Simulation summary

- rhombohedral Li2 P1 S4 Tm3 in R-3m: Boltzmann equation in r2SCAN mean width of the phonons, as a share of their frequency, in r2SCAN at 300 K 8.3 %
- rhombohedral B2 F1 Li1 O3 in R3, temperature: 300: Boltzmann equation in r2SCAN mean width of the phonons, as a share of their frequency, in r2SCAN at 300 K 10.2 %
- tetragonal B4 Ga2 O24 P6 in P-4, temperature: 300: Boltzmann equation in r2SCAN mean width of the phonons, as a share of their frequency, in r2SCAN at 300 K 1.2 %, share of the lattice thermal conductivity that is tunnelling between modes at 300 K by the Boltzmann equation in r2SCAN 6 %
- trigonal B2 Ba1 O8 Si2 in P321, temperature: 300: Boltzmann equation in r2SCAN mean width of the phonons, as a share of their frequency, in r2SCAN at 300 K 1.6 %, share of the lattice thermal conductivity that is tunnelling between modes at 300 K by the Boltzmann equation in r2SCAN 6 %